crystal  system  method  remark  result
amorphous In-Zn mixed oxide with a molar In-to-Zn ratio of 5:1  O atom (bonded to 3 In and 1 Zn at 2.15 to 2.20 Å), quenched sample no. 4, free of defects  HSE06 on r2SCAN geometries  such values missed their lab check; a learned potential made the glass  ¹⁷O quadrupolar coupling constant C_Q 2.98 MHz
the gas-phase dissociative electron attachment e⁻ + Cu(nacnac)(PF3) → Cu(PF3) + nacnac⁻  nacnac: N,N'-dimethyl-2,4-pentanediiminato  ωB97M-V//ωB97X-D3(BJ)  not checked against measurements  0 K thermochemical threshold energy 2.73 eV
pristine (001) facet of C54-type TiSi₂  surface Ti atom (bonded to 8 Si, and to Br of the adsorbate; 0.1 Å above the adsorbate-free surface's top heavy atom; one of 2 alike) beside intact adsorbed TiBr4, at a coverage of 0.64/nm²  RPBE ΔSCF on r2SCAN+rVV10 geometries  its lab check passed, but had no case like this; the thin slab distorts; the surface is metastable, as it has a lower form; partly dissociated, with a bond stretched by over 18%; its calibration, in a metal, may not carry over  Ti 2p3/2 binding energy (referenced to the Fermi level, calibrated to one measured line) 454.04 eV
reactant complex of the gas-phase reaction MoH2Cp2 + Si(NH2)(OSiH3)3 → MoH(NHSi(OSiH3)3)Cp2 + H2  singlet; second reactant: a molecular model of an amino group on oxide; surface modeled: silicon oxynitride  ωB97X-D3(BJ)  -  molar entropy at 298 K and 1 bar referenced to the isolated reactants -189.1 J/(mol K); sum of Hirshfeld charges on the atoms of the first reactant 0.09 e